DFT results

Ti2Ga3Al (Cmmm) by r2SCAN => adsorption energy of H by r2SCAN -0.09 eV, adsorption energy of OH by r2SCAN -0.926 eV, adsorption energy of H less that of OH by r2SCAN 0.84 eV
GaAl2Te3 (C2/m, monoclinic) by r2SCAN+rVV10 => density 4.50 g/cm³, energy above competing phases 0 meV/atom, cohesive energy 3.45 eV/atom
K2Zn4Mn2Si4O15 (Imm2) by HSE06 => net moment 0.0 μB/atom
InAl2N3 (P63mc) by r2SCAN+rVV10 => bulk modulus 183 GPa